First-principles data

[hybrid DFT (HSE06)] InAl3O4 [Amm2, #38]: crystallographic density Dx = 3.861 g cm⁻³, mean nearest-neighbour (NN) spacing = 1.931 Å, cell parameter a = 5.060 Å, b-axis length = 5.060 Å, cell parameter along the c axis = 8.729 Å, average nearest-neighbor distance around In (CN = 4) = 2.221 Å
[rMS-RPBEl] HgCd2MgSe4 [Pmm2, #25]: average electron effective mass = 0.09 m_0